Q: What does HISS give for a Si dangling bond (backed by one Ge, one O and one Si) with added OH near the interface of HfO2/SiO2 on Si0.75Ge0.25(001) strained to Si (0.6 Å beneath interface 1 in Si0.75Ge0.25, upper (001) Si0.75Ge0.25–SiO2 interface) (remark: one site in one model; the site was built around H, so may be tight; a lower structure may be missing; not checked against measurements)?
A: The E_bind (>0 = bound) relative to free OH•, charge 0 before and after is 4.92 eV, the binding energy (positive if bound) relative to a free OH radical (Fermi level at the VBM of Si0.75Ge0.25) is 4.58 eV, the binding energy (positive if bound) relative to a free OH radical (Fermi level at mid-gap of Si0.75Ge0.25) is 4.92 eV and the binding energy (positive if bound) relative to a free OH radical (Fermi level at the CBM of Si0.75Ge0.25) is 4.92 eV.